First-principles data

uranyl difluoride (UO2F2) in R-3m; r2SCAN+rVV10; formation enthalpy: -3.47 eV per atom; vs experiment: formation enthalpy -1653 kJ/mol